Calculated properties

r²SCAN+rVV10 predicts that lone yttrium atom on a free-standing one-layer 1T-PtSe2 membrane with two Se vacancies, one in each face and as near each other as possible (where it lands) has a QTAIM charge of Y of 1.86 e, a m_Hirshfeld(Y) of 0.07 μ_B, a total spin magnetic moment of 1 μ_B, a shortest Y–Pt distance d_min of 2.60 Å and a shortest Y–Se distance d_min of 2.82 Å.
r2SCAN gives interstitial Y in amorphous La2O3 (charge +3, mean over cells) (remark: a learned potential made the glass; a saddle is unconfirmed) an Y Bader charge, transition-state configuration of migration of 2.10 e, a total magnetic moment at the transition state of migration of 0.0 μ_B, a nearest-neighbour distance of Y at the migration saddle point of 2.10 Å and an E_strain(TS) of the amorphous host, migration of 6.94 eV.
r2SCAN gives Si substituting for Y adjacent to a missing O atom in bixbyite Y2O3 (charge -3, on the Y site with 6 O at 2.25 to 2.33 Å, atom: Y with 5 O at 2.28 to 2.34 Å and 1 Si at 2.82 Å, 2.4 Å from the defect) a ground-state partial charge on yttrium from Bader analysis of 2.05 e and an Y Bader charge variation ΔQ with respect to the perfect lattice of -0.16 e.
r2SCAN predicts that vacancy-mediated migration of Y in Al3Sc (space group Pm-3m, no. 221) (starting from Y on Al's site and a vacancy of Al, whose lowest pair has Y moved to Sc's site) has a Bader charge of Y in the lowest-energy configuration of 1.18 e, a magnetic moment of Y in the lowest-energy state of 0.03 μ_B, a defect relaxation volume in the ground state of 18.6 Å^3, a d_min(Y-Al) in the lowest-energy configuration of 2.88 Å and a d_min(Y-Sc) in the lowest-energy configuration of 2.96 Å.
r2SCAN predicts that an extra Y atom in hydrogenated amorphous carbon (a-C:H) with 36% H (charge +1, mean over cells) (remark: the glass is a bond-switching model; an electronic state is unsure) has a Bader charge of Y in the initial state of the migration of 1.96 e, a M_tot at the migration IS of 0.0 μ_B, a dNN(Y) in the initial state of migration of 2.29 Å and an elastic strain energy of the glass network at the start of migration of 1.84 eV.
r2SCAN predicts that Sr substituting for La adjacent to Y substituting for La in hexagonal La2O3 (charge -1, atom: Y with 7 O at 2.22 to 2.76 Å, part of the defect) has a ground-state partial charge on yttrium from Bader analysis of 2.18 e.
r2SCAN gives Y on Ir's site in amorphous Ir45Ta55 (mean over sites) (remark: a learned potential made the glass) a QTAIM charge of Y of 1.43 e, a V_Bader(Y) of 13.0 Å^3, a magnetic moment on Y of 0 μ_B and a separation of the yttrium atom from its closest neighbor of 2.67 Å.
r²SCAN+rVV10 gives single Y atom on unsupported 1H-phase WS2 monolayer with one substitutional O at an upper-face S site (where it lands from below) a QTAIM charge of Y of 1.12 e, a m_Hirshfeld(Y) of 1.43 μ_B, a total spin magnetic moment of 3 μ_B, a shortest Y–S distance d_min of 2.65 Å and a shortest Y–W distance d_min of 3.48 Å.